Computed values

| crystal | symmetry | theory | result |
|---|---|---|---|
| Mo2AlB2 | P4/mbm, no. 127 | r²SCAN | second-order elastic constant C11 467 GPa; second-order elastic constant C12 187 GPa; second-order elastic constant C13 174 GPa; second-order elastic constant C33 493 GPa; second-order elastic constant C44 208 GPa; second-order elastic constant C66 131 GPa |
| SrZrBi2 | R-3m, no. 166 | r2SCAN+rVV10 | second-order elastic constant C11 88.2 GPa; second-order elastic constant C12 26.4 GPa; second-order elastic constant C13 40.0 GPa; second-order elastic constant C33 81.7 GPa; second-order elastic constant C44 44.8 GPa; second-order elastic constant C14 20.0 GPa |
| Y2Te3 | R-3, no. 148 | r2SCAN+rVV10 | second-order elastic constant C11 62.3 GPa; second-order elastic constant C12 19.3 GPa; second-order elastic constant C13 22.9 GPa; second-order elastic constant C33 61.9 GPa; second-order elastic constant C44 23.7 GPa; second-order elastic constant C14 -1.2 GPa |
| C2H10Ce2F10N2 | C2/c, no. 15 | r2SCAN+rVV10 | second-order elastic constant C46 5.6 GPa |
| ZrNiRhPt | Pmmm, no. 47 | r²SCAN | second-order elastic constant C44 142 GPa; second-order elastic constant C55 125 GPa; second-order elastic constant C66 122 GPa |
| Pd2RhTe4 | C2/m, no. 12 | r²SCAN | second-order elastic constant C44 22.7 GPa; second-order elastic constant C55 29.2 GPa; second-order elastic constant C66 30.1 GPa; second-order elastic constant C15 -15.5 GPa; second-order elastic constant C25 2.4 GPa; second-order elastic constant C35 2.5 GPa |
| Ba2RuAgN | P4/mmm | r2SCAN+rVV10 | second-order elastic constant C11 103 GPa; second-order elastic constant C12 21.7 GPa; second-order elastic constant C13 26.3 GPa; second-order elastic constant C33 285 GPa; second-order elastic constant C44 17.2 GPa; second-order elastic constant C66 15.5 GPa |
| TlCoCl3 | Pbca, no. 61 | r2SCAN+U | second-order elastic constant C11 44.8 GPa; second-order elastic constant C12 13.5 GPa; second-order elastic constant C13 8.7 GPa; second-order elastic constant C22 38.3 GPa; second-order elastic constant C23 16.3 GPa; second-order elastic constant C33 37.2 GPa |
| Ga2AlVO6 | C2/c, no. 15 | r2SCAN+U | second-order elastic constant C11 314 GPa; second-order elastic constant C12 121 GPa; second-order elastic constant C13 132 GPa; second-order elastic constant C22 343 GPa; second-order elastic constant C23 132 GPa; second-order elastic constant C33 351 GPa |
| Tl(H2S)(SH) | P-1, no. 2 | r2SCAN+rVV10 | second-order elastic constant C45 0.8 GPa; second-order elastic constant C46 -0.6 GPa; second-order elastic constant C56 1.5 GPa |
| CsCr(NH3)6(ClO4)2Cl2 | R-3, no. 148 | r2SCAN+U+rVV10 | second-order elastic constant C15 0.0 GPa |
| CuIn2Se2S2 | C2, no. 5 | r2SCAN+rVV10 | second-order elastic constant C44 19.9 GPa; second-order elastic constant C55 2.6 GPa; second-order elastic constant C66 21.1 GPa; second-order elastic constant C15 3.2 GPa; second-order elastic constant C25 1.5 GPa; second-order elastic constant C35 0.3 GPa |
| Mg4In3Sn2 | P-1, no. 2 | r²SCAN | second-order elastic constant C45 0.1 GPa; second-order elastic constant C46 -0.3 GPa; second-order elastic constant C56 -1.8 GPa |
| YMg3Rh8 | R3m | r²SCAN | second-order elastic constant C11 266 GPa; second-order elastic constant C12 124 GPa; second-order elastic constant C13 110 GPa; second-order elastic constant C33 273 GPa; second-order elastic constant C44 58.8 GPa; second-order elastic constant C14 -18.0 GPa |
| Sr2MgAu3Al4 | P-4m2, no. 115 | r²SCAN | second-order elastic constant C11 113 GPa; second-order elastic constant C12 38.3 GPa; second-order elastic constant C13 60.6 GPa; second-order elastic constant C33 107 GPa; second-order elastic constant C44 37.5 GPa; second-order elastic constant C66 27.4 GPa |
| V3(PO4)2 | P21/c | r2SCAN+U | second-order elastic constant C11 196 GPa; second-order elastic constant C12 84.1 GPa; second-order elastic constant C13 83.1 GPa; second-order elastic constant C22 98.5 GPa; second-order elastic constant C23 26.4 GPa; second-order elastic constant C33 81.0 GPa |
| C3H6S4 | P21/c | r2SCAN+rVV10 | second-order elastic constant C46 0.3 GPa |
| LuPtP | P-6m2, no. 187 | r²SCAN | second-order elastic constant C11 255 GPa; second-order elastic constant C12 184 GPa; second-order elastic constant C13 83.5 GPa; second-order elastic constant C33 164 GPa; second-order elastic constant C44 53.9 GPa |
| Ba3Cd2As4 | C2/m | r2SCAN+rVV10 | second-order elastic constant C11 88.6 GPa; second-order elastic constant C12 25.7 GPa; second-order elastic constant C13 22.2 GPa; second-order elastic constant C22 82.4 GPa; second-order elastic constant C23 37.7 GPa; second-order elastic constant C33 75.0 GPa |
| Ca4MgZnGa2 | R-3m, no. 166 | r²SCAN | second-order elastic constant C11 78.7 GPa; second-order elastic constant C12 22.9 GPa; second-order elastic constant C13 10.0 GPa; second-order elastic constant C33 91.4 GPa; second-order elastic constant C44 22.9 GPa; second-order elastic constant C14 -12.0 GPa |
| Ba3Sn2S7 | P21/c, no. 14 | r2SCAN+rVV10 | second-order elastic constant C46 -1.0 GPa |
| MgSiO3 post-perovskite | Cmcm, no. 63 | r²SCAN | second-order elastic constant C44 79.3 GPa; second-order elastic constant C55 114 GPa; second-order elastic constant C66 79.2 GPa |
| Ag2ZnGaS4 | I-4, no. 82 | r²SCAN | second-order elastic constant C16 0.0 GPa |
| Sr4Te3S | P2/c | r2SCAN+rVV10 | second-order elastic constant C11 72.3 GPa; second-order elastic constant C12 19.9 GPa; second-order elastic constant C13 27.6 GPa; second-order elastic constant C22 71.8 GPa; second-order elastic constant C23 27.5 GPa; second-order elastic constant C33 64.2 GPa |
| MnTiS3 | R-3, no. 148 | r²SCAN | second-order elastic constant C15 0.6 GPa |
| Sr2Zn4InGe3 | P-4m2 | r²SCAN | second-order elastic constant C11 102 GPa; second-order elastic constant C12 42.3 GPa; second-order elastic constant C13 36.0 GPa; second-order elastic constant C33 124 GPa; second-order elastic constant C44 32.4 GPa; second-order elastic constant C66 37.4 GPa |
| HfCo6P4 | P-6m2, no. 187 | r²SCAN | second-order elastic constant C11 389 GPa; second-order elastic constant C12 145 GPa; second-order elastic constant C13 149 GPa; second-order elastic constant C33 380 GPa; second-order elastic constant C44 89.4 GPa |
| Sr2InSn2 | C2/m, no. 12 | r²SCAN | second-order elastic constant C11 53.9 GPa; second-order elastic constant C12 30.3 GPa; second-order elastic constant C13 16.9 GPa; second-order elastic constant C22 62.2 GPa; second-order elastic constant C23 24.5 GPa; second-order elastic constant C33 74.5 GPa |
| fergusonite NdNbO4 | - | r²SCAN | second-order elastic constant C44 56.3 GPa; second-order elastic constant C55 59.7 GPa; second-order elastic constant C66 40.7 GPa; second-order elastic constant C15 42.5 GPa; second-order elastic constant C25 6.3 GPa; second-order elastic constant C35 -23.2 GPa |
| Bi2S6O21 | P-1, no. 2 | r²SCAN | second-order elastic constant C45 -6.8 GPa; second-order elastic constant C46 -5.0 GPa; second-order elastic constant C56 0.7 GPa |
| RbLaW2O8 | C2/m, no. 12 | r²SCAN | second-order elastic constant C11 139 GPa; second-order elastic constant C12 75.9 GPa; second-order elastic constant C13 55.3 GPa; second-order elastic constant C22 161 GPa; second-order elastic constant C23 58.9 GPa; second-order elastic constant C33 164 GPa |
| TiPd3Au2 | Cmmm, no. 65 | r²SCAN | second-order elastic constant C44 80.6 GPa; second-order elastic constant C55 97.2 GPa; second-order elastic constant C66 67.1 GPa |